Simulation summary

monoclinic Sr2ZnO3 (space group C2/c, No. 15), (001) facet, film thickness 11.8 Å by DFT (PBEsol) => surface energy 1.01 J/m2
α-uranium trioxide (space group P-3m1, No. 164), (10-10) facet, film thickness 9.8 Å by r²SCAN+D3(BJ) (remark: doubtful: it includes the strain energy of another functional's geometry) => surface energy 0.87 J/m2
monoclinic Mo2N3 (space group Cm, No. 8), (010) facet, film thickness 17.1 Å by r²SCAN+SOC (remark: doubtful: it includes the strain energy of another functional's geometry) => surface energy 2.46 J/m2
triclinic MnIr2Ni6 (space group P-1, No. 2), (100) facet, film thickness 8.6 Å by DFT-LDA (remark: not the ground state; doubtful: it includes the strain energy of another functional's geometry) => surface energy 3.46 J/m2
Ti3MoC4 (space group C2/m), (010) surface, 6.1 Å film by DFT (r2SCAN) => surface energy 3.43 J/m2
SC16 gallium arsenide (space group Pa-3, No. 205), (001) facet, film thickness 10.4 Å by bond-order (force field) => surface energy 0.83 J/m2; vs measured: GaAs (F-43m): surface energy 0.76 J/m² ((110) face, fracture surface energy)
hexagonal Ca3Sn (space group P6_3/mmc, No. 194), (0001) facet, film thickness 11.1 Å by DFT (r2SCAN) => surface energy 0.72 J/m2
tetragonal MoMn2Ga (space group P4/mmm, No. 123), (110) facet, film thickness 6.3 Å by SevenNet-0 (machine-learned potential) => surface energy 1.91 J/m2
orthorhombic IrRh (space group Pmmn, No. 59), (001) facet, film thickness 10.8 Å by SevenNet-l3i5 (machine-learned potential) => surface energy 1.99 J/m2
Ta6Nb5 (space group C2/m), (100) surface, 17.6 Å film by r²SCAN+rVV10 (remark: doubtful: it includes the strain energy of another functional's geometry) => surface energy 2.95 J/m2
hexagonal FrLuS2 (space group P6_3/mmc, No. 194), (11-20) facet, film thickness 9.9 Å by HSE12 (remark: doubtful: it includes the strain energy of another functional's geometry) => surface energy 0.49 J/m2
MnIr3 (space group Pm-3m), (111) surface, 8.7 Å film by vdW-DF-cx (remark: doubtful: it includes the strain energy of another functional's geometry) => surface energy 3.26 J/m2
tetragonal Ru4PdSi5 (space group P4/mmm, No. 123), (101) facet, film thickness 11.4 Å by hybrid DFT (HSE06) (remark: doubtful: it includes the strain energy of another functional's geometry) => surface energy 2.29 J/m2
Tl2ZrF6 (space group P-3m1), (10-10) surface, 10.5 Å film by hybrid DFT (HSE06) => surface energy 0.09 J/m2
tetragonal Zr6PtPd (space group I4/mmm, No. 139), (100) facet, film thickness 4.7 Å by DFT (PBEsol) => surface energy 1.68 J/m2
ferberite (FeWO4) (space group P2/c), (001) surface, 7.4 Å film by PET-OMat-S (machine-learned potential) => surface energy 1.04 J/m2
tetragonal NiZnAl4 (space group I4_1/amd, No. 141), (110) facet, film thickness 4.1 Å by SevenNet-l3i5 (machine-learned potential) => surface energy 1.13 J/m2
orthorhombic NbRuP (space group Pnma, No. 62), (001) facet, film thickness 7.1 Å by DFT-LDA (remark: doubtful: it includes the strain energy of another functional's geometry) => surface energy 3.13 J/m2
monoclinic Au8Zn2Sn (space group C2/m, No. 12), (001) facet, film thickness 12.8 Å by hybrid DFT (HSE06) (remark: doubtful: it includes the strain energy of another functional's geometry) => surface energy 0.95 J/m2
Ti2NbAl3 (space group P-3m1), (11-20) surface, 9.0 Å film by SevenNet-l3i5 (machine-learned potential) => surface energy 1.30 J/m2
Sr3AsBi (space group Pmmn), (100) surface, 4.8 Å film by hybrid DFT (HSE06) => surface energy 0.61 J/m2
hexagonal ZrCoGa (space group P-62m, No. 189), (10-10) facet, film thickness 7.9 Å by DFT (PBEsol) => surface energy 2.12 J/m2
tetragonal V2CrCo (space group P4/mmm, No. 123), (110) facet, film thickness 4.1 Å by PET-OMat-S (machine-learned potential) => surface energy 2.64 J/m2
monoclinic Mg2Ir3Zn6 (space group C2/m, No. 12), (100) facet, film thickness 8.6 Å by hybrid DFT (HSE06) (remark: doubtful: it includes the strain energy of another functional's geometry) => surface energy 1.47 J/m2
SrGaN (space group P4/nmm), (100) surface, 13.2 Å film by DFT (r2SCAN) => surface energy 0.97 J/m2
triclinic Ag8Cu (space group P-1, No. 2), (001) facet, film thickness 18.3 Å by PET-MAD-S 1.6 (machine-learned potential) => surface energy 1.12 J/m2
tetragonal IrPt8 (space group I4/mmm, No. 139), (110) facet, film thickness 5.9 Å by hybrid DFT (HSE06) (remark: doubtful: it includes the strain energy of another functional's geometry) => surface energy 1.90 J/m2
rhombohedral NiAl6 (space group R-3, No. 148), (0001) facet, film thickness 11.2 Å by DFT (r2SCAN) => surface energy 0.91 J/m2
TiMn2Pt3 (space group Cmmm), (010) surface, 11.8 Å film by DFT (PBEsol) (remark: not the ground state) => surface energy 2.27 J/m2
cubic TiCoNiZn (space group F-43m, No. 216), (110) facet, film thickness 4.1 Å by r²SCAN+rVV10 => surface energy 2.29 J/m2
cubic NaO3Cl, (110) facet, film thickness 9.3 Å by MACE-MPA-0 (machine-learned potential) => surface energy 0.32 J/m2
monoclinic Fe2Zr3Si4 (space group C2/m, No. 12), (010) facet, film thickness 5.8 Å by DFT-LDA (remark: doubtful: it includes the strain energy of another functional's geometry) => surface energy 2.66 J/m2